| Formula | Symmetry | observed | Method | Remark | Result |
|---|---|---|---|---|---|
| BaLa2Co2ThO8 | P4/mmm | - | HSE06 | - | magnetization M 0.00 Bohr magnetons per atom |
| orthorhombic cobalt nickel gallium germanide Co3Ni2Ga4Ge2 | Immm | - | r²SCAN | - | compression modulus 154 GPa |
| orthorhombic cesium magnesium zinc telluride Cs2MgZn2Te4 | Ibam | - | r²SCAN | - | compression modulus 19 GPa |
| cubic lead aluminum niobium oxide Pb2AlNbO6 | Fm-3m | - | r²SCAN | - | shear modulus 98 GPa; elastic modulus (E) 251 GPa |
| orthorhombic Ni3Se4S2 | Pnnm | - | r²SCAN | - | calculated band gap 0.29 eV |
| hexagonal barium oxide BaO | P-6m2 | BaO (Fm-3m): formation enthalpy = -553.5 kJ/mol | r²SCAN | - | E_f -2.64 eV/atom |
| TaAlSi | Fdd2 | - | RPBE | - | adsorption energy of atomic hydrogen at the GGA-RPBE level -0.52 eV |
| monoclinic CaHg3Cd3O6(OH)Cl | Cm | - | r2SCAN+rVV10 | - | calculated density 7.54 g/cm³; energy relative to the most stable decomposition products 23 meV/atom; E_coh per atom 3.25 eV/atom |
| orthorhombic La-Ni-Os compound La4Ni3Os | Pmm2 | - | r²SCAN | - | E_f -0.19 eV/atom |
| rhombohedral Ni-Pt compound Ni9Pt7 | R-3m | - | r²SCAN | - | E_f -0.08 eV/atom |
| triclinic gold scandium gallium oxide AuSc18Ga5O36 | P-1 | - | HSE06 | - | E_f -3.17 eV/atom |
| hexagonal iron gallium silicide Fe3GaSi2 | P6/mmm | - | r²SCAN | - | shear modulus 98 GPa; elastic modulus (E) 241 GPa |
| cubic scandium silver silicide ScAgSi | F-43m | - | r²SCAN | - | magnetization M 0.00 Bohr magnetons per atom |
| orthorhombic Li2Ca2SiTe | Pmc21 | - | G0W0 with spin-orbit coupling | - | calculated band gap 0.87 eV |
| orthorhombic chromium tin arsenide CrSnAs2 | I212121 | - | HSE06+D3 | the magnetic order is undecided | magnetization M 1.00 Bohr magnetons per atom |
| trigonal potassium platinum carbide K2PtC2 | P-3m1 | - | HSE06 | - | calculated lowest direct bandgap 1.66 eV; calculated Eg (with SOC) 1.32 eV |
| Ba2TaP3 | Cmcm | - | r²SCAN | - | magnetization M 0.00 Bohr magnetons per atom |
| H8Si9C4O15F6 | P1 | - | an optimally tuned hybrid | - | calculated band gap 8.16 eV |
| TbTc2 | P63/mmc | - | r²SCAN | - | calculated density 10.72 g/cm³; energy relative to the most stable decomposition products -123 meV/atom; DOS(EF) 1.12 per eV per atom |
| HfZnGa5 | P4/mmm | - | r²SCAN | - | magnetization M 0.00 Bohr magnetons per atom |
| Ir3Te8 | R-3 | - | r²SCAN | - | calculated density 9.66 g/cm³; energy relative to the most stable decomposition products 26 meV/atom; E_coh per atom 3.88 eV/atom; DOS(EF) 0.29 per eV per atom |
| tetragonal Co-Be-Ga compound Co5BeGa4 | P4/mmm | - | r²SCAN | - | highest magnetic moment on any atom 0.78 μ_B; magnetisation μ0M 0.00 T; spin polarization ratio at the Fermi energy (absolute value) 0.00 % |
| orthorhombic Ti-Cr-In compound TiCrIn5 | Cmmm | - | r²SCAN | - | calculated density 7.38 g/cm³; E_coh per atom 2.98 eV/atom; DOS(EF) 0.55 per eV per atom |
| triclinic thallium hafnium oxide Tl2Hf2O5 | P-1 | - | HSE06 | - | calculated band gap 2.26 eV |